Calculations on Ti5Co6Cu in Immm with vdW-DF-cx (remark: doubtful: it includes the strain energy of another functional's geometry) yield a formation energy of -0.40 eV per atom.